Computed values

| Crystal | Case | Theory | Remark | Result |
|---|---|---|---|---|
| α-cristobalite SiO2(101) at a hydroxyl coverage of 4.9 nm⁻² (one OH per silanol Si) | reaction Y-O-H* + Zr(NMe2)4 → Y-O-Zr(NMe2)3* + HNMe2 (next cycle's ligand exchange; following O-H* + YCp3 → O-Y(C5H5)2* + CpH and then O-Y(C5H5)2* + H2O → O-Y(C5H5)(OH)* + CpH and then O-Y(C5H5)(OH)* + H2O → O-Y(OH)2* + CpH; the grafted Y is bonded to three O and one OH of the surface), cell area 1.63 nm² | RPBE//r2SCAN+rVV10 | not checked against measurements; a surface group had already gained or lost an atom, unlike in the equation; the starting fragment isn't quite the equation's | initial-state adsorption energy ΔE_ads (negative if energetically favourable) -0.32 eV; overall reaction energy ΔE (isolated reactants → isolated products) -0.61 eV; reaction energy ΔE_r before product desorption, referenced to the separated reactants -0.81 eV; gaseous product desorption energy 0.20 eV |
| iodine-passivated Si(100)-2×1 surface with one iodine atom on each dimer atom | etch step (*Si)2(*SiI)SiI + H2O(g) → (*Si)2SiI(OH) + *SiHI (H2O breaking the Si-Si dimer bond), cell area 1.18 nm² | rev-vdW-DF2//r2SCAN+rVV10 | not checked against measurements; includes the strain of a crowded layer | binding energy of the reactant to the surface (negative if bound) -0.16 eV; relative energy of the product (separated reactants = 0) 0.63 eV |
| Ge(111) whose top-layer Ge atoms each carry one H | etch step (*Ge)GeCl3 + Cl(g) → *Ge• + GeCl4(g) (Cl• breaking the last Ge-Ge back bond; once the site has reacted with 2 HCl), 1.25 nm² supercell | HSE06-D3(BJ)//r2SCAN+rVV10 | not checked against measurements; without the halogen atom's spin-orbit coupling | initial-state adsorption energy E_ads (negative values indicate binding) -0.29 eV |